When a two-dimensional (2D) nanosheet of FeCrO4 is calculated with PBEsol, the maximum spin magnetic moment on a single atom is 1.943 μB.